DFT results

crystal	symmetry	system	theory	remark	result
PdTl₂	I4/mcm, tetragonal	(101) surface, 8.7-Å-thick slab	DFT (r2SCAN)	-	work function Φ 3.88 eV
Pb₃SeTe₂	P4/nmm, tetragonal	(110) surface, 9.6-Å-thick slab	hybrid DFT (HSE06)	-	conduction band minimum below the vacuum level 3.58 eV
MnNiS₄	Imma, orthorhombic	N at the S position (next to 2 Mn and 1 Ni), 12.5% N doping	DFT-PBEsol	not the ground state; doubtful: the result may have an error that comes from the set-up or the analysis	highest spin magnetic moment among all atomic sites 1.846 Bohr magnetons
HfSHBr	R3m, rhombohedral	-	r²SCAN+D3(BJ)	-	calculated lowest direct band-gap energy E_dir 2.789 eV